First-principles data

BaAu2O4 [I41/a], interstitial H | derived from HSE06, and from the study of a defect (r²SCAN, against HSE06's band edges) | defect formation energy of hydrogen in the +1 charge state at the hydrogen donor transition level: 1.36 eV
Zn2TiO4 [R-3, no. 148], H_i | derived from HSE06, and from the study of a defect (r²SCAN, against HSE06's band edges, with one trapped carrier's self-interaction removed), and from the study of a defect (r²SCAN, against HSE06's band edges) | defect formation energy of hydrogen in the +1 charge state at the hydrogen donor transition level: 1.70 eV